formula & symmetry & system & method & remark & result \\
\hline
BaZn2Al5 & Immm & (100) surface, 8.5 Å film & r2SCAN & - & mean distance to the nearest neighbour 2.676 Å; distance between the film's outermost nuclei 6.896 Å; shortest distance between two atoms 2.527 Å \\
In3Ga2As5 & C2 & (100) surface, 18.7 Å film & r2SCAN & - & mean distance to the nearest neighbour 2.533 Å; distance between the film's outermost nuclei 18.54 Å; shortest distance between two atoms 2.453 Å \\
tungsten nickel phosphide (W$_{2}$NiP$_{3}$) & No. 12 & (100) facet, 12.1 Å film & r2SCAN & - & mean distance to the nearest neighbour 2.339 Å; distance between the film's outermost nuclei 10.84 Å; shortest distance between two atoms 2.270 Å \\
Ba$_{2}$CrO$_{3}$F(100) surface & No. 129 & 5.9 Å film & HSE06 & - & mean distance to the nearest neighbour 2.161 Å; distance between the film's outermost nuclei 4.056 Å; shortest distance between two atoms 1.821 Å \\
K2IrO4 & C2/m & (001) surface, 5.8 Å film & r2SCAN & - & mean distance to the nearest neighbour 2.110 Å; distance between the film's outermost nuclei 3.526 Å; shortest distance between two atoms 1.816 Å \\
Ir2PdSn4 & R-3m & (10-11) surface, 10.8 Å film & r2SCAN & - & mean distance to the nearest neighbour 2.678 Å; distance between the film's outermost nuclei 9.104 Å; shortest distance between two atoms 2.617 Å \\
intermetallic VCr$_{3}$(001) surface & No. 63 & 8.1 Å film & r2SCAN & - & mean distance to the nearest neighbour 2.401 Å; distance between the film's outermost nuclei 6.077 Å; shortest distance between two atoms 2.371 Å \\
rubidium nickel tribromide (RbNiBr$_{3}$) & No. 194 & (10$\bar{1}$0) facet, 6.3 Å film & HSE06 & not the ground state & mean distance to the nearest neighbour 2.739 Å; distance between the film's outermost nuclei 3.966 Å; shortest distance between two atoms 2.533 Å \\
NbWMo2C2 & P21 & (001) surface, 6.1 Å film & r2SCAN & - & mean distance to the nearest neighbour 2.077 Å; distance between the film's outermost nuclei 4.596 Å; shortest distance between two atoms 2.017 Å \\
calcium copper gallium germanide (CaCu$_{2}$GaGe) & No. 44 & (100) facet, 12.0 Å film & r2SCAN & - & mean distance to the nearest neighbour 2.511 Å; distance between the film's outermost nuclei 10.22 Å; shortest distance between two atoms 2.283 Å \\
intermetallic Ba$_{2}$ZnIn & - & (110) surface slab, about 14 Å thick, with Ca for the outermost Ba & PBEsol & - & mean distance to the nearest neighbour 3.295 Å; height between the outermost atoms 11.26 Å; distance from a replaced site to the nearest atom of the rest of the film 3.154 Å \\
intermetallic TiPt$_{2}$CuAl$_{2}$(110) surface & No. 10 & 3.8 Å film & r2SCAN & - & mean distance to the nearest neighbour 2.408 Å; distance between the film's outermost nuclei 2.431 Å; shortest distance between two atoms 2.366 Å \\
iridium trifluoride (IrF$_{3}$) & No. 167 & (11$\bar{2}$0) facet, 7.4 Å film & HSE06 & - & mean distance to the nearest neighbour 1.956 Å; distance between the film's outermost nuclei 7.484 Å; shortest distance between two atoms 1.887 Å \\
monoclinic NiTi(100) surface & - & 11.3 Å film & PBEsol & - & mean distance to the nearest neighbour 2.464 Å; distance between the film's outermost nuclei 9.855 Å; shortest distance between two atoms 2.431 Å \\
In2AsSb & Pmc21 & (110) surface, 15.4 Å film & r2SCAN & - & mean distance to the nearest neighbour 2.676 Å; distance between the film's outermost nuclei 13.71 Å; shortest distance between two atoms 2.555 Å \\
intermetallic PtAu$_{3}$(110) surface & No. 123 & 8.1 Å film & r2SCAN & - & mean distance to the nearest neighbour 2.805 Å; distance between the film's outermost nuclei 6.215 Å; shortest distance between two atoms 2.750 Å \\
ScZr2Fe & Pnma & (001) surface, 8.5 Å film & r2SCAN & - & mean distance to the nearest neighbour 2.478 Å; distance between the film's outermost nuclei 7.312 Å; shortest distance between two atoms 2.379 Å \\
intermetallic Sc$_{3}$RhAl$_{3}$Sn$_{2}$ & - & (10$\bar{1}$0) surface slab, about 12 Å thick (on the ordered crystal's own axes), with Zr for the outermost Sc & PBEsol & - & mean distance to the nearest neighbour 2.668 Å; height between the outermost atoms 10.43 Å; distance from a replaced site to the nearest atom of the rest of the film 2.596 Å \\
SrSbS2I & P21/m & (110) surface, 8.4 Å film & HSE06 & - & mean distance to the nearest neighbour 2.697 Å; distance between the film's outermost nuclei 7.159 Å; shortest distance between two atoms 2.368 Å \\
barium silver hafnium selenide (BaAg$_{2}$HfSe$_{4}$) & No. 23 & (010) facet, 11.4 Å film & r2SCAN & - & mean distance to the nearest neighbour 2.627 Å; distance between the film's outermost nuclei 10.94 Å; shortest distance between two atoms 2.506 Å \\
manganese orthogermanate (Mn$_{2}$GeO$_{4}$) & - & (010) surface slab, about 14 Å thick, with Mg for the outermost Mn & PBEsol & - & mean distance to the nearest neighbour 1.938 Å; height between the outermost atoms 12.52 Å; distance from a replaced site to the nearest atom of the rest of the film 1.893 Å \\
bismuth aluminum telluride (BiAlTe$_{3}$) & No. 11 & (010) facet, 8.3 Å film & PBEsol & - & mean distance to the nearest neighbour 2.732 Å; distance between the film's outermost nuclei 6.999 Å; shortest distance between two atoms 2.591 Å \\
intermetallic Sc$_{4}$Au$_{2}$AgGa(11$\bar{2}$0) surface & No. 166 & 9.5 Å film & r2SCAN & - & mean distance to the nearest neighbour 2.810 Å; distance between the film's outermost nuclei 7.366 Å; shortest distance between two atoms 2.727 Å \\
intermetallic SrMg$_{2}$Pt(001) surface & No. 63 & 8.1 Å film & r2SCAN & - & mean distance to the nearest neighbour 2.808 Å; distance between the film's outermost nuclei 6.955 Å; shortest distance between two atoms 2.679 Å \\